1. perovskite SrZrO3 with 1 Sr for Zr and 1 O vacancy in 8 formula units, lowest arrangement found, stress-free, space group P1, pseudocubic axes a ≤ b ≤ c, single domain at 0 K and fixed strain: PBEsol (remark: the same calculation in r2SCAN+rVV10 missed its lab check; the cell is polar, so this may be a frozen ferroelectric's response) minimum principal static relative permittivity 31.7, middle eigenvalue of ε_static 32.7, static relative permittivity εr (maximum principal value) 38.6
2. perovskite BaTiO3 with 2 Sr for Ba and 2 Zr for Ti in 8 formula units, one quasi-random cell, stress-free, space group Cm, pseudocubic axes a ≤ b ≤ c, single domain at 0 K and fixed strain: LDA (remark: the same calculation in r2SCAN+rVV10 missed its lab check; the cell is polar, so this may be a frozen ferroelectric's response; its symmetry isn't settled) minimum principal static relative permittivity 32.9, middle eigenvalue of ε_static 72.5, static relative permittivity εr (maximum principal value) 76.2
3. Ca4Ti3O10 member of the Ruddlesden-Popper homologous series, (001) film at +2% biaxial strain, space group Pc, the ideal Ruddlesden-Popper cell's axes a ≤ b, single domain at 0 K and fixed strain: PBEsol (remark: the same calculation in r2SCAN+rVV10 missed its lab check; the Ruddlesden-Popper cell can't hold tilts that may lower it; the cell is polar, so this may be a frozen ferroelectric's response) minimum principal static relative permittivity 29.2, middle eigenvalue of ε_static 74.8, static relative permittivity εr (maximum principal value) 80.3